formula, case, theory, remark, result
bare monoclinic HfO2(001), "surface O atom (bonded to H and 2 Hf; 0.2 Å above the adsorbate-free surface's top heavy atom) beside reacted HCOOH (split into CHO2 (on Hf) and H (on O)), coverage 0.95 per nm²", r2SCAN ΔSCF on r2SCAN+rVV10 geometries, "its lab check passed, but had no case like this; the surface is metastable, as it has a lower form; other products may be lower", "O 1s BE (vs. E_vac of the adsorbate-free surface, one-point calibration to experiment) 537.69 eV; oxygen 1s core-electron binding energy shift (ΔCEBE) from the same level in the substrate 1.64 eV; O 1s CLS in the initial-state approximation, relative to the substrate peak 0.49 eV; relaxation contribution to the O 1s chemical shift with respect to the substrate peak 1.15 eV"
α-cristobalite SiO2(101) surface with 4.9 single silanol groups per nm², "surface O atom (bonded to Si, and to Zn of the adsorbate; 0.4 Å below the adsorbate-free surface's top heavy atom) beside the adsorbed product of the step O-ZnCl* + H → O-Zn* + HCl (earlier: ZnCl2 binds at O-H and loses Cl as HCl), adsorbed at an areal density of 0.61/nm²", PBEsol ΔSCF on r2SCAN+rVV10 geometries, "its lab check passed, but had no case like this; the product may have lower forms", "O 1s BE (vs. E_vac of the adsorbate-free surface, one-point calibration to experiment) 536.45 eV; oxygen 1s core-electron binding energy shift (ΔCEBE) from the same level in the substrate -1.49 eV"
wurtzite ZnO(10-10) fluorinated to 11.9 F/nm², "surface O atom (bonded to 2 Zn, and to Si of the adsorbate; 1.5 Å below the adsorbate-free surface's top heavy atom) beside reacted SiHCl3 (split into Cl2HSi (on O) and Cl (on Zn)), adsorbed at an areal density of 0.75/nm²", HSE06 ΔSCF on r2SCAN+rVV10 geometries, "its lab check passed, but had no case like this; the surface is metastable, as it has a lower form; other products may be lower", "O 1s BE (vs. E_vac of the adsorbate-free surface, one-point calibration to experiment) 538.86 eV; oxygen 1s core-electron binding energy shift (ΔCEBE) from the same level in the substrate 1.61 eV"